Computed values

Sr-Ir-Ga compound Sr₃Ir₄Ga₄ (I-43m) | r2SCAN meta-GGA | heat of formation: -0.63 eV atom⁻¹
C₄H₁₂Mo₅N₂O₁₆ (C2/c) | r2SCAN+U+rVV10 | heat of formation: -1.13 eV atom⁻¹
InGaBr3 (P21/c) | r2SCAN+rVV10 | heat of formation: -0.83 eV atom⁻¹
Sr-La-Ga compound SrLa₂Ga₆ (P6/mmm) | r2SCAN meta-GGA | heat of formation: -0.74 eV atom⁻¹